Compound & Space group & System & Method & Result \\
\hline
Cu$_6$TaTi$_2$(11-20) surface & P6/mmm & 10.9 Å film & PBEsol & surface formation energy 2.52 J m-2 \\
ZnCu$_2$Br$_4$ & I-42m & - & HSE06 & mean atomic volume 26.8 Å³/atom \\
Al$_3$Fe$_5$ & Im-3m & neutral iron monovacancy (next to 8 Fe), 32-atom cell, Al-rich & r²SCAN & ΔE$_f$ 1.50 eV \\
PuB2C & R-3m & neutral C-on-B antisite, 24-atom cell, from the pure elements & MACE-MPA-0 (machine-learned potential) & ΔE$_f$ 0.40 eV \\
AuInSb & F-43m & - & r2SCAN+D3(BJ) & density of states within about 0.4 eV of the Fermi energy 0.488 states/eV per atom \\
Zn$_3$MgBa$_2$Si$_4$ & P-4m2 & - & HSE06 & density of states within about 0.4 eV of the Fermi energy 0.192 states/eV per atom \\
La$_4$As$_3$Se & P2/c & neutral selenium monovacancy, 32-atom cell & PBEsol & density of states within about 0.4 eV of the Fermi energy 0.389 states/eV per atom \\
Mo2RuNi & I4/mmm & (100) surface, 5.7 Å film & HISS & vacuum work function 4.33 eV \\